DFT results

With rev-vdW-DF2, we obtain for an adlayer of atomic Ni on Ni/Si-terminated NiSi(010) (axes b < a < c) (1.16 nm² cell) (remark: the surface itself rearranges) a Φ at 3.5 adsorbates per nm² of 5.06 eV, an average Bader charge per adsorbate at a coverage of 3.5 nm⁻² of -0.30 e, a Φ at 6.9 adsorbates per nm² of 4.93 eV and an average Bader charge per adsorbate at a coverage of 6.9 nm⁻² of -0.25 e.

Calculations on Tc on Zr's site in monoclinic ZrO2 (P21/c) (charge 0, spin 3/2, about C1 symmetry) with DD-PBE0 on HSE06 geometries yield a N↑ − N↓ summed over all O atoms of 0.52 electrons, a N↑ − N↓ summed over all Tc atoms of 2.42 electrons and a N↑ − N↓ summed over all Zr atoms of 0.06 electrons.

With DD-PBE0 on HSE06 geometries, we obtain for substitutional Si on the Hf site complexed with substitutional Ta on the Hf site in ordered Hf0.5Zr0.5O2 (Pc, #7) (polar orthorhombic phase, Hf and Zr in alternate (001) planes, charge 0, spin 1/2, about C1 symmetry, nucleus: Hf with 7 O at 2.03 to 2.29 Å, 3.74 Å from the atom with the most spin) (remark: hardly checked against measurements for such a metal; this charge is never the stable one; the isotropic part lacks core polarization) an A_iso(¹⁷⁷Hf) of 1.84 MHz and a ¹⁷⁷Hf anisotropic hyperfine parameter b (A∥ = a + 2b) of 0.41 MHz.

With optB88-vdW//rev-vdW-DF2, we obtain for the surface reaction RhH(CO)4_ads → Rh(CO)4_ads + H_ads on Rh(111) with 7.9 × 10¹⁴ cm⁻² of preadsorbed O (1.01 nm² cell) (remark: the same calculation in rev-vdW-DF2 missed its lab check on clean surfaces' barriers; the layer rearranges into a higher form than its reference, and a lower one may exist; the search may have missed a lower arrangement of the layer; the saddle is mainly another motion than the bond's breaking) an Ea,app (from the gas-phase reactant) of -1.47 eV.

Calculations on interstitial Ar in Pt (Fm-3m) (most stable site, Ar takes a site of Pt and pushes that atom out, Ar next to 13 Pt, host Pt displaced off the lattice sites) with DFT (r2SCAN) (remark: run without spin, though r2SCAN would give the crystal moments) yield a lowest of the three local vibrational mode energies of Ar (host atoms fixed) of 28 meV, an intermediate ħω of the three localized Ar modes in a rigid host lattice of 28 meV and a highest Ar vibrational frequency ħω in the rigid-lattice approximation of 30 meV.

With r2SCAN+rVV10 on rescaled rev-vdW-DF2 geometries, we obtain for substitutional Ir at a lattice site 0.8 Å below the stepped Ru(10-15) surface (remark: the same calculation in rev-vdW-DF2 missed its lab check on pure metals) a substitution energy E_sub (Ir on the Ru site, elemental solid reference states) of -0.33 eV and an energy of segregation from the corresponding site 3.9 Å deep to this site (negative if favorable) of -0.10 eV.

With r2SCAN+rVV10, we obtain for a self-supporting (100)-cut sheet of tetragonal anatase (I41/amd) TiO2 made up of 8 layers of cations (2×1 cell, with 4 NH3 taken up on each face per 72 Å² cell) (remark: not checked against measurements; sensitive to the arrangement of H) a vacuum-level difference ΔE_vac between the two sides (absolute value) of 0.00 eV and an ionisation energy minus that of the adsorbate-free film (taken from the bulk valence band edge, mean of both sides) of -2.54 eV.

Calculations on interstitial Al in hexagonal La2O3 (P-3m1) with DFT (r2SCAN) (remark: the spin is unsure; a lower state may be missing) yield an unpaired electron count at charge +3 of 0.0, an unpaired electron count at charge +1 of 0.0, an unpaired electron count at charge 0 of 1, an unpaired electron count at charge -1 of 0.0 and a m_loc(Al), q = 0, PAW-sphere projection of 0.00 Bohr magnetons.

With DFT (r2SCAN), we obtain for an O atom (bonded to 1 Ga and 3 Zn; to 1 Ga and 2 Zn without the defect; 3.01 Å from the defect) at an O vacancy holding one H (charge -1; as H on metal; the missing O was bonded to 1 Ga and 2 Zn; nearest metals Ga at 1.5 Å, Zn at 1.5 Å, Zn at 1.9 Å, Zn at 3.1 Å and Zn at 3.2 Å) in amorphous oxide of Ga and Zn in the atomic ratio 1:5 (remark: not checked against measurements; a learned potential made the glass; it may ionize in a larger cell; metals trap two of the electrons, and in HSE06 such forms are almost never as stable as charge +1; without the cell's charged background, about 0.2 eV higher per unit of positive charge; with the core hole its sign may differ) an initial-state chemical shift of the O 1s binding energy from its mean in the defect-free film of 0.21 eV and an initial-state O 1s core-level binding energy shift relative to the same atom in the defect-free structure of 0.35 eV.

With r2SCAN+rVV10 with HSE06 band edges, we obtain for substitutional Sb on the Te site in rhombohedral Bi2Te3 (on the 6c site with 3 Bi + 2 Te neighbours at a mean 3.36 Å) (remark: spin-orbit coupling matters here, and is left out; a charge may not be stable; this method missed its lab check) a charge-state transition level (-/+) referenced to the VBM of 0.04 eV and a charge-state transition level (-/+) under the CBM of 0.80 eV.

Calculations on CH3CH2I* → CH2CH2I* + H* on Mo(110) precovered with 2.9 (CH3)3CN/nm² (1.75 nm² cell) with rev-vdW-DF2 (remark: this method missed its lab check on clean surfaces' barriers; the barrier may be too high, as the path starts above the reactants' lowest state; the path may rise further; any barrier to entering the layer is left out; only an estimate, as no saddle converged; further bonds break past the saddle) yield an Ea,app (from the gas-phase reactant) of -0.22 eV.

With DFT (r2SCAN), we obtain for the P21/c monoclinic phase of Hf0.5Zr0.5O2 with Zn dopants at 3.12% of cation sites and charge-neutralizing O vacancies at 1.56% of sites (clamped to the polar phase's (111) plane at +2% biaxial strain, in its own lowest orientation, one quasi-random Zr16Hf15ZnO63 cell) (remark: not checked against measurements) a ΔE vs. polar Pca21 film of -15.2 meV per formula unit.

Calculations on the surface reaction HI* + O* → OH* + I* on the Co/Si-terminated CoSi2(110) surface with r2SCAN+rVV10//rev-vdW-DF2 (remark: the same calculation in rev-vdW-DF2 missed its lab check; a lower minimum lies just before the saddle; the top lies below the separated reactants or products) yield an activation energy relative to the separately adsorbed reactants of -0.15 eV.

Calculations on substitutional Ni on the Ti site in tetragonal TiSrO3 (I4/mcm, #140) (net spin 1 μB at charge -1 and 2 μB at charge -2) with hybrid DFT (HSE06) (remark: one charge is never the lowest (negative U); depends on the cell's size; may include a distortion of the host itself) yield a ΔQ in the one-dimensional configuration coordinate diagram (-1/-2) of 2.23 amu^½ Å and a maximum atomic displacement between charge states -1 and -2 of 0.15 Å.

With PBEsol on HSE06 geometries, we obtain for substitutional Fe on the Ga site complexed with substitutional Mg on the Ga site in beta-Ga2O3 (C2/m, #12) (charge 0, spin 2, on the Ga site with 6 O at a mean 2.00 Å and the Ga site with 6 O at a mean 2.00 Å, about C1 symmetry, nucleus: Ga with 6 O at 1.92 to 2.11 Å, 3.06 Å from the atom with the most spin) (remark: the isotropic part lacks core polarization) a Fermi contact term for ⁶⁹Ga of 8.54 MHz and a Ga-69 dipolar hyperfine constant A_dip (A∥ = A_iso + 2A_dip) of 0.92 MHz.

With harmonic transition-state theory on rev-vdW-DF2, we obtain for the reaction Mo(N(CH3)2)4* → Mo(CH3NCH2)(N(CH3)2)3* + H* on Si-terminated tetragonal MoSi2(112) (remark: this method missed its lab check on barriers) a log10 of the reverse rate constant in s⁻¹ at 300 °C, per site at unit coverages of -0.3 and a common logarithm of the reaction probability per molecule striking the surface from the gas at 300 °C of 0.0.

Calculations on the reaction H(surface) + HF(g) → F(surface) + H2(g) on diamond(111), with one H on each top C atom, after replacing 1.1 H per nm² by F (0.88 nm² cell) with HSE06//r2SCAN+rVV10 (remark: r2SCAN+rVV10 missed its lab check on metals) yield a mean reaction energy between zero coverage and this coverage of 0.84 eV.

Calculations on a Zn atom (bonded to 3 O and 1 H; to 4 O without the defect; 1.64 Å from the defect) at an O vacancy holding one H (charge -1; as H on metal; the missing O was bonded to 1 Ga and 2 Zn; nearest metals Zn at 1.6 Å, Ga at 1.6 Å, Zn at 2.6 Å, Zn at 2.7 Å and Zn at 3.4 Å) in amorphous In-Ga-Zn oxide (In:Ga:Zn = 2:1:1) with DFT (r2SCAN) (remark: such values missed their lab check; a learned potential made the glass; it may ionize in a larger cell; metals trap two of the electrons, and in HSE06 such forms are almost never as stable as charge +1) yield a ⁶⁷Zn NMR quadrupolar coupling parameter C_Q of 14.4 MHz and an EFG tensor asymmetry of 0.15.

Calculations on substitutional Cd on the Ga site complexed with substitutional In on the Ga site in wurtzite GaN (P6_3mc, #186) (charge 0, spin 1/2, about Cs symmetry, nucleus: Ga with 4 N at 1.94 to 1.95 Å, 4.36 Å from the atom with the most spin, mean of 2 alike) with DD-PBE0 on HSE06 geometries (remark: the isotropic part lacks core polarization) yield a Fermi contact term for ⁶⁹Ga of -10.8 MHz and a Ga-69 dipolar hyperfine constant A_dip (A∥ = A_iso + 2A_dip) of 0.71 MHz.

Calculations on a Si atom (in F2Si; bonded to 2 F, and to Cl and Si of the surface) of reacted SiF2 (turned into ClF2Si (with Cl from the slab, on Si)) on Cl-terminated Si(100)-(2×1) (one Cl per dimer atom) (coverage 0.85 per nm²) with PBEsol ΔSCF on r2SCAN+rVV10 geometries (remark: its lab check passed, but had no case like this; other products may be lower) yield a Si 2p3/2 core ionization energy (relative to the vacuum level of the surface with no adsorbate, calibrated using one experimental peak) of 107.84 eV and a Si 2p3/2 core-level shift with respect to the substrate line of 2.84 eV.

With r2SCAN ΔSCF on r2SCAN+rVV10 geometries, we obtain for a surface F atom (bonded to Hf, and to Mg of the adsorbate; 0.1 Å above the adsorbate-free surface's top heavy atom) beside intact adsorbed MgCp2 on fluorinated monoclinic HfO2(-111) surface (18.3 F/nm²) (coverage 0.76 per nm²) (remark: its lab check passed, but had no case like this; the surface is metastable, as it has a lower form; partly dissociated, with a bond stretched by over 18%; a bond of the surface opens) a F 1s core ionization energy (relative to the vacuum level of the surface with no adsorbate, calibrated using one experimental peak) of 692.67 eV.

Calculations on substitutional Mg on the Si site complexed with substitutional S on the O site in α-quartz SiO2 (P3_221, #154) (charge +1, spin 1/2, about C1 symmetry, nucleus: Mg with 4 O at 1.84 to 2.16 Å, part of the defect, 3.45 Å from the atom with the most spin) with PBEsol on HSE06 geometries (remark: this charge is never the stable one) yield an e²qQ/h for ²⁵Mg of 19.9 MHz and an atomic spin population (Voronoi partitioning) of 0.001 electrons.

Calculations on the removal of one surface atom as GeCl4(g) on germanium (110), monolayer hydrogen-terminated (one H per top Ge atom), after 8.8 H per nm² are replaced by chlorine (1.36 nm² cell) with r2SCAN+rVV10 (remark: not checked against measurements; an upper bound) yield a minimum removal energy over the sites sampled, any ligands coming from the surface of 2.30 eV.

Calculations on substitutional Tc on the Si site in 4H-SiC (4H polytype, charge 0, spin 1/2, on the quasi-cubic site of Si, about C1 symmetry, nucleus: Si with 4 C at 1.88 to 1.90 Å, 3.04 Å from the atom with the most spin) with r2SCAN on HSE06 geometries (remark: the isotropic part lacks core polarization) yield an isotropic part of the ²⁹Si hyperfine tensor of -21.7 MHz and an axial component b of the ²⁹Si hyperfine tensor (A∥ = a + 2b) of -1.88 MHz.